Computed values

When the reaction CH3CHC* → CH2CHC* + H* on Si-terminated ZrSi2(021) (axes c < a < b) is calculated with rev-vdW-DF2, the transition-state C–H bond length for the bond being broken is 1.71 angstrom, the ν_imag of the transition state (magnitude, slab frozen) is 888 cm-1, the q_Bader(ads) at the TS is -1.75 e and the ΔZPE‡ (forward) is -0.16 eV. We ran HSE06 on interstitial Cu in α-quartz SiO2 (P3221) (net spin 0 μB at charge +1 and 1 μB at charge 0) (remark: one charge is never the lowest (negative U); such energies were too low in their lab check) and found that its vertical excitation energy from the defect level to the CBM, initial charge state 0 is 4.21 eV and its vertical photoluminescence energy for hole capture at charge 0 is 3.61 eV.